When diffusion of the pair of substitutional Mg and a vacancy on Ni sites in bulk CsCl-type NiAl is calculated with r2SCAN (remark: not checked against measurements), the migration activation energy is 2.84 eV.
We ran HSE06 on Ga migration by the interstitial mechanism in θ-Al2O3 (C2/m) (path: the lowest for long-range travel along one line, charge +3) (remark: not checked against measurements) and found that its migration barrier Em is 0.66 eV.